PBEsol + transition-state theory with r2SCAN vibrations run on LuSi [Cmcm], 0.2 at.% excess Si (remark: the same calculation in r2SCAN missed its lab check on diffusion in compounds; a lower path may exist) finished: Ea(Lu, ∥ c, 300 °C) for net transport, non-tracer = 2.46 eV, log10 D_Lu (cm²/s) at 100 °C, ∥ c, net transport, not tracer = -38.8, log10 D_Lu (cm²/s) at 300 °C, ∥ c, net transport, not tracer = -27.3, log10 D_Lu (cm²/s) at 400 °C, ∥ c, net transport, not tracer = -24.1
RPBE//r2SCAN+rVV10 run on OH-terminated 4H-SiC(0001) (one OH per surface Si) with 6.1 OH/nm² replaced by Cl, reaction OH(surface) + HCl(g) → Cl(surface) + H2O(g), 0.98 nm² cell (remark: r2SCAN+rVV10 missed its lab check on metals; on the hexagonally stacked one of this polytype's two terraces; the starting surface has a lower form) finished: integral reaction energy at this coverage, averaged from zero coverage = 0.57 eV, ΔEr averaged over the coverage interval starting at 3.1 nm⁻² and ending at this coverage = 0.63 eV